Simulation summary

| formula | case | theory | remark | result |
|---|---|---|---|---|
| amorphous SiO2 with 4.1 OH per nm² | reaction O-H* + SiMe3(OMe) → O-SiMe2(OMe)* + CH4 (first ligand exchange), 1.45 nm² cell | ωB97M-V//r2SCAN+rVV10 | not checked against measurements; one patch of a glass that a learned potential made; the reference surface relaxed to a lower form | E_ads before reaction (negative = bound) -1.05 eV; E(separated products) − E(separated reactants) -1.65 eV; ΔE_rxn from the separated reactants to the separated products, at the most favourable site found -2.07 eV; reaction energy from separated reactants to adsorbed products, before desorption -1.93 eV; energy needed to release the adsorbed product into the gas phase 0.28 eV |
| Si(100)-(2×1), with one Cl on each dimer atom | etch step Cl2(g) → Cl (held as an anion, near the surface but with no covalent bond to it) + Cl (on the site's own Si and its neighbour Si), with the surface's Si-Si (the named bond) parted (the first reaction of Cl2 near the Si-Si dimer bond of (*Ge)2(*SiCl)SiCl; Ge in place of two of the site's Si neighbours), 1.18 nm² cell | RPBE//r2SCAN+rVV10 | not checked against measurements | E_ads before reaction (negative = bound) 0.11 eV; energy of reaction, separated reactants to product 0.83 eV |